DFT (PBEsol) run on Mg2TeF2 (space group No. 139) (remark: without LO-TO splitting) finished: highest zone-center phonon frequency = 356 cm-1
vdW-DF-cx run on Fe2CoNi (space group No. 22) finished: density of states within about 0.4 eV of the Fermi level = 1.090 states/eV per atom, spin polarisation near the Fermi level = -26.93 %, largest spin moment on one atom = 2.560 μB
DFT-LDA run on Zr3MoN4 (space group No. 25) finished: density of states within about 0.2 eV of the Fermi level = 0.438 states/eV per atom
DFT (PBEsol) run on WPt3 (space group No. 139) finished: resistivity from phonons at 300 K (in the basal plane) = 14.69 μΩ cm, resistivity from phonons at 300 K (along c) = 24.97 μΩ cm, electron-phonon coupling constant λ = 0.360, electrons' mean free path at 300 K = 6.142 nm